Simulation summary

rev-vdW-DF2 gives H2O on Al/Ru-terminated RuAl(110) (remark: this method missed its lab check on binding energies) a harmonic free energy of adsorption at 10 Pa (200 °C) of 0.52 eV, a harmonic free energy of adsorption at 10 Pa (300 °C) of 0.72 eV and a harmonic free energy of adsorption at 10 Pa (400 °C) of 0.92 eV.
r2SCAN+rVV10//rev-vdW-DF2 predicts that Cu(P(CH3)3)(acac) adsorbed on Al/Cu-terminated η2-CuAl(001) (axes b < c < a) (acac: acetylacetonate) (remark: the same calculation in rev-vdW-DF2 missed its lab check on binding energies) has a harmonic free energy of adsorption at 10 Pa (200 °C) of -2.15 eV, a harmonic free energy of adsorption at 10 Pa (300 °C) of -1.85 eV and a harmonic free energy of adsorption at 10 Pa (400 °C) of -1.55 eV.
rev-vdW-DF2 gives adsorbed CH3N(CH3)CHCH2 on Al-terminated Ni2Al3(10-11) (remark: this method missed its lab check on binding energies) a harmonic free energy of adsorption at 10 Pa (200 °C) of -0.74 eV, a harmonic free energy of adsorption at 10 Pa (300 °C) of -0.44 eV and a harmonic free energy of adsorption at 10 Pa (400 °C) of -0.13 eV.
optB88-vdW//rev-vdW-DF2 gives Al(Me-amd)(CH3)2* on mixed Al/Rh-terminated RhAl(110) (Me-amd: N,N'-dimethylacetamidinate) (remark: the same calculation in rev-vdW-DF2 missed its lab check on binding energies) a harmonic free energy of adsorption at 10 Pa (200 °C) of -0.05 eV and a harmonic free energy of adsorption at 10 Pa (300 °C) of 0.29 eV.
optB88-vdW//rev-vdW-DF2 predicts that ring-closed C(CHCH3)CHCHCHCH adsorbed on the aluminum-terminated (100) face of NiAl (remark: the same calculation in rev-vdW-DF2 missed its lab check on binding energies) has a harmonic free energy of adsorption at 10 Pa (200 °C) of -1.93 eV, a harmonic free energy of adsorption at 10 Pa (300 °C) of -1.64 eV and a harmonic free energy of adsorption at 10 Pa (400 °C) of -1.34 eV.
r2SCAN+rVV10//rev-vdW-DF2 gives AlH2F on aluminum-terminated D0₂₃-structured ZrAl3(110) (remark: the same calculation in rev-vdW-DF2 missed its lab check on binding energies) a harmonic free energy of adsorption at 10 Pa (200 °C) of -1.03 eV, a harmonic free energy of adsorption at 10 Pa (300 °C) of -0.77 eV and a harmonic free energy of adsorption at 10 Pa (400 °C) of -0.52 eV.
rev-vdW-DF2 predicts that the CH2CCHCCH adsorbate on Ir(100) (remark: this method missed its lab check on binding energies) has a harmonic free energy of adsorption at 10 Pa (200 °C) of -4.21 eV, a harmonic free energy of adsorption at 10 Pa (300 °C) of -3.87 eV and a harmonic free energy of adsorption at 10 Pa (400 °C) of -3.54 eV.
optB88-vdW//rev-vdW-DF2 predicts that c-CH2CH2CH2CHCH on HfN(100) with mixed Hf/N termination (remark: the same calculation in rev-vdW-DF2 missed its lab check on binding energies) has a harmonic free energy of adsorption at 10 Pa (200 °C) of -0.04 eV, a harmonic free energy of adsorption at 10 Pa (300 °C) of 0.23 eV and a harmonic free energy of adsorption at 10 Pa (400 °C) of 0.51 eV.
rev-vdW-DF2 gives a SiH2I2 surface species on ScSi(010) with Sc and Si in the topmost layer (axis lengths c < a < b) (remark: this method missed its lab check on binding energies; an adsorbate has partly split; some starts fell apart, so it may be short-lived) a harmonic free energy of adsorption at 10 Pa (200 °C) of -1.98 eV, a harmonic free energy of adsorption at 10 Pa (300 °C) of -1.72 eV and a harmonic free energy of adsorption at 10 Pa (400 °C) of -1.47 eV.
r2SCAN+rVV10//rev-vdW-DF2 gives SiH3N(CH3)2 on Co/Si-terminated CoSi2(110) (remark: the same calculation in rev-vdW-DF2 missed its lab check on binding energies; an adsorbed state has a lower form, perhaps behind a barrier) a harmonic free energy of adsorption at 10 Pa (200 °C) of 0.31 eV, a harmonic free energy of adsorption at 10 Pa (300 °C) of 0.59 eV and a harmonic free energy of adsorption at 10 Pa (400 °C) of 0.86 eV.